DFT results

## HfZrTiN$_3$ [P2$_1$/m, no. 11]
optB88-vdW results
remark: doubtful: it includes the strain energy of another functional's geometry
energy relative to the P2/m order: -6.695 meV/atom

## BaSrCdLaTe$_4$ [Imma, no. 74], Imma order with 50% unlike pairs
r²SCAN results
energy relative to the P2/m order: 1.221 meV/atom

## InSbSe$_4$ [P-1, no. 2]
DFT-LDA results
remark: doubtful: it includes the strain energy of another functional's geometry
energy relative to the P2/m order: 13.75 meV/atom

## CaLaY2Te4 [Imma], Imma order with 62% unlike pairs
HSE results
remark: doubtful: it includes the strain energy of another functional's geometry
energy relative to the P2/m order: 19.81 meV/atom

## PbCdSn2Se4 [Cmmm]
optB88-vdW results
remark: doubtful: it includes the strain energy of another functional's geometry
energy relative to the P2/m order: -11.10 meV/atom

## MgPbSn$_2$Te$_4$ [Imma, no. 74], Imma order with 62% unlike pairs
HSE results
remark: doubtful: it includes the strain energy of another functional's geometry
energy relative to the P2/m order: 1.636 meV/atom

## Ca$_2$AgSbS$_4$ [Cmmm, no. 65]
GGA-PBEsol results
energy relative to the P2/m order: -74.87 meV/atom

## SrMgSn$_2$Se$_4$ [Imma, no. 74], Imma order with 46% unlike pairs
GGA-PBEsol results
energy relative to the P2/m order: 0.245 meV/atom

## MgCdScN [P2$_1$/m, no. 11], Pm order with 56% unlike pairs
PET-OMAD-S (machine-learned potential) results
energy relative to the P2/m order: 11.84 meV/atom

## Ba2SrCdTe4 [Imma], Imma order with 46% unlike pairs
PET-OMat-S (machine-learned potential) results
energy relative to the P2/m order: 0.095 meV/atom

## Sc$_5$Ga$_3$N$_8$ [Cmmm, no. 65]
vdW-DF-cx results
remark: doubtful: it includes the strain energy of another functional's geometry
energy relative to the P2/m order: 10.33 meV/atom

## Ba$_2$SrCaS$_4$ [Imma, no. 74]
B1WC results
remark: doubtful: it includes the strain energy of another functional's geometry
energy relative to the P2/m order: 0.089 meV/atom

## Rb2PbHfSe4 [P-1], P-1 order
GGA-PBEsol results
energy relative to the P2/m order: -25.75 meV/atom

## Cd2HfZrN4 [Imma], Imma order with 62% unlike pairs
HSE results
remark: doubtful: it includes the strain energy of another functional's geometry
energy relative to the P2/m order: 124.4 meV/atom

## Sc$_3$AlN$_4$ [C2/m, no. 12]
optB88-vdW results
energy relative to the P2/m order: -9.717 meV/atom

## Mg$_2$HfTiN$_4$ [P-1, no. 2], P-1 order
r²SCAN+rVV10 results
remark: doubtful: it includes the strain energy of another functional's geometry
energy relative to the P2/m order: -3.917 meV/atom